Calculated properties

With r2SCAN ΔSCF, we obtain for As on B's site next to Be on B's site in cubic BAs (space group F-43m) (charge +1, atom: As with 4 As at 2.34 to 2.36 Å, part of the defect) (remark: such values missed their lab check; one k-point can split like atoms by about 0.3 eV) a core-level As 3d binding-energy shift (relative to the perfect crystal) of 1.31 eV, an initial-state part of the As 3d shift (relative to the perfect crystal) of 1.71 eV and a final-state (screening) part of the As 3d shift (relative to the perfect crystal) of -0.40 eV.